Computed values

GGA-PBEsol gives V3Zn2 (I4/mmm) (+0.5% uniaxial strain along [110]) an average DOS within approximately ±0.2 eV of the Fermi level of 0.740 states/eV per atom, an energy relative to the unstrained structure of -0.047 meV per atom and an applied uniaxial stress (σ > 0 for tension) of -0.377 GPa.